crystal & system & method & remark & quadrupole coupling C_Q of ¹⁷O [MHz] \\
\hline
amorphous InGaZnO4 cooled from the melt at 270 K/ps & O atom (bonded to 1 In, 1 Ga and 2 Zn; 3.69 Å from the defect) at an O vacancy holding one H (charge +1; as H on metal; the missing O was bonded to 2 In and 2 Ga; nearest metals Ga at 1.8 Å, In at 2.1 Å, Ga at 2.3 Å, In at 2.5 Å and In at 3.6 Å) & LAK on r²SCAN geometries & such values missed their lab check; a learned potential made the glass & 2.59 \\
amorphous multicomponent oxide with In, Ga and Zn cations in a mole ratio of 4:2:3 & O atom (bonded to 1 In, 1 Ga and 1 Zn; 2.91 Å from the defect) at an O vacancy (charge 0; the missing O was bonded to 3 In; nearest metals In at 1.6 Å, In at 2.0 Å, In at 2.2 Å, Ga at 3.0 Å and Zn at 3.2 Å) & HSE06 on r²SCAN geometries & such values missed their lab check; a learned potential made the glass; the sign means little, as η is near 1 & -5.26 \\
amorphous Ga-Zn oxide (Ga:Zn = 2:1) & O atom (bonded to 3 Ga; 3.82 Å from the defect) at an O vacancy (charge +2; the missing O was bonded to 3 Ga; nearest metals Ga at 2.0 Å, Ga at 2.2 Å, Ga at 2.4 Å, Zn at 3.1 Å and Ga at 3.1 Å) & HSE06 on r²SCAN geometries & such values missed their lab check; a learned potential made the glass & 6.51 \\
amorphous In-Zn oxide (In:Zn = 1:1) & O atom (bonded to 1 In and 3 Zn; 3.22 Å from the defect) at an O vacancy (charge 0; the missing O was bonded to 1 In and 3 Zn; nearest metals Zn at 1.5 Å, Zn at 1.7 Å, Zn at 1.7 Å, Zn at 2.7 Å and In at 3.0 Å) & LAK on r²SCAN geometries & such values missed their lab check; a learned potential made the glass; it may ionize in a larger cell; includes a lasting rearrangement of the glass & -1.51 \\